Computed values

crystal; space group; theory; atomic volume [Å³ per atom]
Ir₃Zn₈; No. 12; DFT (r2SCAN); 13.6
AlBiCa₂O₆; No. 14; DFT (r2SCAN); 11.7
Fe₆P₄Ta; No. 187; DFT (r2SCAN); 11.6
CuNi₂Ta; No. 139; DFT (r2SCAN); 12.3